{"formula": "La3IrNi2Sn3", "sg": "P-62m", "xc": "DFT (PBEsol)", "lowest q = 0 optical phonon frequency ν_opt (minus sign if imaginary) [cm-1]": 81.07}
{"formula": "TaNb3C2", "sg": "Pmn21", "case": "neutral Nb vacancy (site 1 of 3), 24-atom cell, from the pure elements", "xc": "mBEEF", "remark": "doubtful: it includes the strain energy of another functional's geometry", "energy of formation [eV]": 4.89}
{"formula": "CaGe2O5", "sg": "P-1", "case": "In substituting for Ge (site 1 of 3), 1 in 8", "xc": "DFT (PBEsol)", "total magnetic moment per cell [μ_B]": 1, "maximum local spin moment [μ_B]": 0.198}
{"formula": "RuSn3Pb5", "sg": "Amm2", "xc": "MACE-MPA-0 (machine-learned potential)", "ΔH_f [eV per atom]": 0.08}
{"formula": "Sr3Cu2Ge3", "sg": "Cmcm", "case": "(110) surface, 7.9 Å film", "xc": "r²SCAN+rVV10", "remark": "doubtful: it includes the strain energy of another functional's geometry", "surface energy per unit area [J/m²]": 1.04}
{"formula": "Li2CN2 (lithium cyanamide)", "sg": "I4/mmm", "case": "(100) surface, 3.7 Å thick film", "xc": "LAK", "EA [eV]": 1.31}
{"formula": "MgGa(11-20) surface", "sg": "P-6m2", "case": "7.9 Å thick film", "xc": "HSE06 hybrid DFT", "remark": "doubtful: it includes the strain energy of another functional's geometry", "surface energy per unit area [J/m²]": 0.68}
{"formula": "GaAl4B3N8", "sg": "Cm", "case": "neutral N monovacancy (site 3 of 8), relative to the pure elements, supercell of 32 atoms", "xc": "DFT (PBEsol)", "energy of formation [eV]": 4.60}
{"formula": "Ni2SiO4", "sg": "Fd-3m", "case": "Be substituting for Ni, 12.5% Be", "xc": "HSE06 hybrid DFT", "calculated largest energy gap near the Fermi level [eV]": 4.598, "calculated E_LUMO − E_HOMO [eV]": 4.598, "total magnetic moment per cell [μ_B]": 14, "maximum local spin moment [μ_B]": 1.738}
{"formula": "FrZnBi", "case": "film with its surfaces parallel to the (11-20) planes, ca. 9 Å thick, outermost bismuth exchanged for arsenic", "xc": "HSE06 hybrid DFT", "EA [eV]": 2.23}
{"formula": "KOsOCl4", "sg": "P-1", "xc": "HSE06+D3(BJ)", "net magnetization [μB/atom]": 0.14}
{"formula": "Sn3GeS2Se6", "sg": "P3m1", "xc": "B3LYP", "calculated largest energy gap near the Fermi level [eV]": 1.129, "calculated E_LUMO − E_HOMO [eV]": 1.129}
{"formula": "Pd3Cu2(101) surface", "sg": "P4/mmm", "case": "10.8 Å thick film", "xc": "HSE06 hybrid DFT", "remark": "doubtful", "electronic DOS in a window of about ±0.2 eV centered on the Fermi energy [states/eV per atom]": 0.418}
{"formula": "Ca2MoN3", "sg": "P-1", "xc": "r²SCAN+D3(BJ)", "ΔH_f [eV per atom]": -1.14}
{"formula": "Mo4S5Se2Te", "sg": "P3m1", "case": "P substituting for S (site 3 of 5), 1 in 15", "xc": "rVV10", "calculated E_LUMO − E_HOMO [eV]": 0.000}
{"formula": "HgTe", "sg": "P3221", "case": "Mo substituting for Hg, 1 in 12", "xc": "DFT (PBEsol)", "maximum local spin moment [μ_B]": 1.523}
{"formula": "VMo(110) surface", "sg": "Fd-3m", "case": "10.8 Å thick film", "xc": "HSE06 hybrid DFT", "remark": "doubtful: it includes the strain energy of another functional's geometry", "surface energy per unit area [J/m²]": 3.05}
{"formula": "PdSeO3 (palladium selenite)", "case": "neutral Pd monovacancy in a sheet, cell size N_atoms = 40", "xc": "HSE06 hybrid DFT", "calculated largest energy gap near the Fermi level [eV]": 1.611, "calculated E_LUMO − E_HOMO [eV]": 0.260, "total magnetic moment per cell [μ_B]": 2, "maximum local spin moment [μ_B]": 0.345}
{"formula": "Pt2NiSi4", "sg": "R-3m", "case": "(11-20) surface, 9.4 Å film", "xc": "rMS-RPBEl", "remark": "doubtful: it includes the strain energy of another functional's geometry", "surface energy per unit area [J/m²]": 1.34}
{"formula": "BaSr2Pb2Nb4O15", "sg": "P3m1", "xc": "AM05", "remark": "doubtful: it includes the strain energy of another functional's geometry", "excess enthalpy over a mechanical mixture of P3m1 Ba3Pb2Nb4O15 and P3m1 Sr3Pb2Nb4O15 [meV atom⁻¹]": -2.267}
{"formula": "Sc6ZnAl5", "sg": "Cmmm", "case": "neutral Sc monovacancy (14-fold site), cell size N_atoms = 36", "xc": "HISS", "electronic DOS in a window of about ±0.4 eV centered on the Fermi energy [states/eV per atom]": 0.365}
{"formula": "CaLaSe2", "sg": "I41/amd", "case": "S substituting for Se, 1 in 16", "xc": "optPBE-vdW", "remark": "doubtful: it includes the strain energy of another functional's geometry", "substitutional energy [eV]": -0.47}
{"formula": "Al2GeSe(110) surface", "sg": "I-42d", "case": "4.1 Å thick film", "xc": "r2SCAN meta-GGA", "calculated band gap [eV]": 1.68}
{"formula": "La2NiPtO6", "sg": "C2/m", "xc": "HSE06 hybrid DFT", "remark": "not the ground state", "calculated largest energy gap near the Fermi level [eV]": 3.414, "calculated E_LUMO − E_HOMO [eV]": 3.414, "maximum local spin moment [μ_B]": 1.724}